First-principles data

formula & symmetry & case & functional & E$_{vac}$ − E$_{VBM}$ [eV] \\
\hline
vanadia & C2/m, no. 12 & atomically thin sheet, 1-layer-thick film & r2SCAN+D3(BJ) & 9.1 \\